{"compound": "HfZrO4", "space_group": "I-4m2", "system": "(100) surface, 4.0 Å film", "method": "vdW-DF-C09", "electron affinity [eV]": 2.85}
{"compound": "MoW2S3Se3", "system": "iodine-for-selenium substitution (site 3 of 3) in a sheet, 16.7% I", "method": "r²SCAN", "remark": "doubtful", "electron affinity [eV]": 3.71}
{"compound": "InSc2YN4(100)", "space_group": "I-4m2", "system": "6.9 Å film", "method": "revTPSS", "electron affinity [eV]": 2.66}
{"compound": "Mg2ZnO3", "space_group": "Immm", "system": "(001) surface, 13.6 Å film", "method": "HSE06", "electron affinity [eV]": 2.40}
{"compound": "CdMgAsCl(11-20)", "space_group": "P3m1", "system": "8.8 Å film", "method": "PBEsol+D3", "remark": "doubtful: the cells may differ in a second way, such as a distortion that only some of them made, so their differences needn't come from the stated change", "electron affinity [eV]": 5.00}
{"compound": "HfTiO4", "space_group": "P2/c", "system": "(001) surface, 10.1 Å film", "method": "PBEsol", "electron affinity [eV]": 3.80}
{"compound": "tetragonal gamma-lithium metaaluminate(001)", "system": "7.9 Å film", "method": "PBE", "electron affinity [eV]": 2.51}
{"compound": "GaIn2P3(010)", "space_group": "Imm2", "system": "6.1 Å film", "method": "PBEsol", "electron affinity [eV]": 4.52}
{"compound": "SnSi3C4(11-20)", "space_group": "P3m1", "system": "8.0 Å film", "method": "PBEsol+D3(BJ)", "electron affinity [eV]": 4.73}
{"compound": "Al5P3As2(100)", "space_group": "Imm2", "system": "7.9 Å film", "method": "PBEsol", "electron affinity [eV]": 4.38}
{"compound": "Zn3CdO4(11-20)", "space_group": "P3m1", "system": "4.9 Å film", "method": "PBE+D3(BJ)", "electron affinity [eV]": 4.52}
{"compound": "tetragonal zirconium oxide(100)", "system": "7.2 Å film", "observed": "ZrO2 (phase not stated): electron affinity 2.07 eV", "method": "PBE", "electron affinity [eV]": 2.34}
{"compound": "In2BAs3(100)", "space_group": "Imm2", "system": "7.8 Å film", "method": "RPBE", "electron affinity [eV]": 4.10}
{"compound": "SnZrS4(110)", "space_group": "Imma", "system": "5.1 Å film", "method": "r²SCAN", "electron affinity [eV]": 4.91}
{"compound": "lithium calcium hexafluoroaluminate (LiCaAlF6)", "space_group": "P312", "system": "(11-20)-oriented surface, 10.0 Å film", "method": "LDA", "electron affinity [eV]": 2.66}
{"compound": "In2GaAlSe6", "space_group": "Cm", "system": "sheet, 2 layers", "method": "rSCAN", "remark": "doubtful", "electron affinity [eV]": 4.24}